DFT results

Within r2SCAN+rVV10, a 2D form of PtS$_{2}$Se$_{2}$Sn (space group C2/m) (1-layer slab) is found to have an E$_{vac}$ − E$_{CBM}$ of 4.82 eV.
Within DFT (r2SCAN), a 2D form of GeSb$_{2}$SeTe$_{3}$ (space group R3m) (2-layer slab) (remark: doubtful) is found to have an E$_{vac}$ − E$_{CBM}$ of 4.64 eV.
The (010) face of GeO$_{4}$Si (space group Pc) (t$_{film}$ = 10.2 Å) was studied in PBE+D3, where its E$_{vac}$ − E$_{CBM}$ equals 4.47 eV.
Within DFT-PBEsol, the (110) face of zinc blende GeSi (hydrogen-terminated film, 3.9 Å thick) is found to have an E$_{vac}$ − E$_{CBM}$ of 2.87 eV.
Within DFT-PBEsol, the (010) face of AlN$_{5}$Sc$_{4}$ (space group Immm) (t$_{film}$ = 4.4 Å) is found to have an E$_{vac}$ − E$_{CBM}$ of 2.86 eV.
A 2D form of S$_{3}$Sb$_{4}$Te$_{3}$ was studied in SCAN, where its E$_{vac}$ − E$_{CBM}$ equals 4.75 eV.
Within DFT-PBEsol, the (10$\bar{1}$0) face of wurtzite InSb (t$_{film}$ = 8.0 Å) is found to have an E$_{vac}$ − E$_{CBM}$ of 3.94 eV. Experimentally, InSb (F-43m) has an electron affinity of 4.69 eV.
Within HSE06@PBE, the (001) face of O$_{5}$Ta$_{2}$ (space group C2/m) (t$_{film}$ = 6.9 Å) is found to have an E$_{vac}$ − E$_{CBM}$ of 3.07 eV. Experimentally, O5Ta2 (phase not stated) has an electron affinity of 3.3 eV.
Within DFT-PBEsol, the (110) face of Si (hydrogen-terminated film, 5.8 Å thick) is found to have an E$_{vac}$ − E$_{CBM}$ of 3.45 eV.
Within DFT-PBEsol, the (11$\bar{2}$0) face of CaGeSi (space group R3m) (t$_{film}$ = 9.7 Å) is found to have an E$_{vac}$ − E$_{CBM}$ of 3.13 eV.
The (010) face of CdHgMgTe$_{3}$ (space group Imm2) (t$_{film}$ = 4.6 Å) was studied in HSE06@PBE, where its E$_{vac}$ − E$_{CBM}$ equals 3.44 eV.
The (100) surface of AlGa2N3 (space group Imm2) (9.5 Å film) was studied in DFT-PBE, where its E$_{vac}$ − E$_{CBM}$ equals 3.69 eV.
Within DFT-PBEsol, the (100) surface of Pb3SSe2 (space group Immm) (8.5 Å film) is found to have an E$_{vac}$ − E$_{CBM}$ of 3.56 eV.
A sheet of Mo2SSe3 (space group Pmn21) (1 layer) was studied in rev-vdW-DF2 (remark: doubtful), where its E$_{vac}$ − E$_{CBM}$ equals 4.29 eV.
The (100) face of CaCdF$_{4}$ (space group Pmmn) (t$_{film}$ = 5.8 Å) was studied in PBEsol+D3, where its E$_{vac}$ − E$_{CBM}$ equals 2.79 eV.
The (001) surface of PtBiTe (space group P213) (6.8 Å film) was studied in DFT-PBE, where its E$_{vac}$ − E$_{CBM}$ equals 4.27 eV.
Within DFT (r2SCAN), the (100) face of O$_{4}$SnTi (space group I$\bar{4}$m2) (t$_{film}$ = 3.8 Å) is found to have an E$_{vac}$ − E$_{CBM}$ of 4.50 eV.
Within DFT-PBE, the (11-20) surface of Ga3AsSb2 (space group P3m1) (8.6 Å film) is found to have an E$_{vac}$ − E$_{CBM}$ of 3.98 eV.
Within DFT (r2SCAN), a 2D form of H$_{2}$O$_{2}$Zn is found to have an E$_{vac}$ − E$_{CBM}$ of 1.23 eV.
Within vdW-DF, a sheet of InGaS2 (space group R3m) (1 layer) (remark: doubtful) is found to have an E$_{vac}$ − E$_{CBM}$ of 4.45 eV.
The (11-20) surface of SiC3 (space group R3m) (4.2 Å film) was studied in DFT-PBEsol, where its E$_{vac}$ − E$_{CBM}$ equals 4.20 eV.
The (010) face of O$_{4}$SiSn (space group P2$_{1}$2$_{1}$2) (t$_{film}$ = 9.8 Å) was studied in DFT (r2SCAN), where its E$_{vac}$ − E$_{CBM}$ equals 4.89 eV.
Within DFT (r2SCAN), the (11$\bar{2}$0) face of ilmenite MgO$_{3}$Ti (t$_{film}$ = 5.1 Å) is found to have an E$_{vac}$ − E$_{CBM}$ of 3.56 eV.
Within DFT-PBEsol, the (11$\bar{2}$0) face of delafossite CuGaO$_{2}$ (t$_{film}$ = 4.5 Å) is found to have an E$_{vac}$ − E$_{CBM}$ of 4.14 eV.